Calculated properties

Within r2SCAN+rVV10 with HSE06 band edges, indium monosulfide (010) (Pnnm)/CuPN₂(100) (I-42d) is found to have a valence band offset E_v(InS) − E_v(CuPN₂) of 0.54 eV and a conduction band offset E_c(InS) − E_c(CuPN₂) of -0.86 eV.
Within r2SCAN+rVV10 with HSE06 band edges, AlInAs₂(001) (P-4m2) [zincblende (100)]/SrTiN₂(001) (P4/nmm) is found to have a valence band offset E_v(AlInAs₂) − E_v(SrTiN₂) of -0.65 eV and a conduction band offset E_c(AlInAs₂) − E_c(SrTiN₂) of -1.17 eV.
Within r2SCAN+rVV10 with HSE06 band edges, Ba₃In₂O₆(001) (I4/mmm)/indium phosphide (100) (F-43m) is found to have a valence band offset E_v(Ba₃In₂O₆) − E_v(InP) of -1.60 eV and a conduction band offset E_c(Ba₃In₂O₆) − E_c(InP) of -0.87 eV.
Cu₂CdSnTe₄(001) (I-42m)/magnesium germanide (110) (Fm-3m) was studied in r2SCAN+rVV10 with HSE06 band edges, where its valence band offset E_v(Cu₂CdSnTe₄) − E_v(Mg₂Ge) equals -0.18 eV and its conduction band offset E_c(Cu₂CdSnTe₄) − E_c(Mg₂Ge) equals -0.09 eV.